DFT results

rhombohedral SbSCl<sub>9</sub> in R-3m
functional: r²SCAN+rVV10
energy spacing of the two uppermost valence bands: 0.01 eV

orthorhombic Cs<sub>2</sub>PtTeSe in Imm2
functional: r²SCAN+rVV10
energy spacing of the two uppermost valence bands: 0.55 eV

monoclinic Ag<sub>3</sub>(AsF<sub>6</sub>)Cl<sub>2</sub> in C2/m
functional: DFT (r2SCAN)
energy spacing of the two uppermost valence bands: 0.11 eV

orthorhombic HgZnS<sub>2</sub> in Pmn2<sub>1</sub>
functional: DFT (r2SCAN)
energy spacing of the two uppermost valence bands: 0.03 eV

monoclinic C<sub>9</sub>H<sub>8</sub>Br<sub>2</sub>O<sub>3</sub> in P2<sub>1</sub>
functional: r²SCAN+rVV10
energy spacing of the two uppermost valence bands: 0.09 eV

orthorhombic Fr<sub>2</sub>Ag<sub>2</sub>ZrTe<sub>4</sub> in C222
functional: r²SCAN+rVV10
energy spacing of the two uppermost valence bands: 0.32 eV

TlCdO(AsO4) in C2/c
functional: DFT (r2SCAN)
energy spacing of the two uppermost valence bands: 0.27 eV

Cs2BaCl4 in Pbam
functional: r²SCAN+rVV10
energy spacing of the two uppermost valence bands: 0.00 eV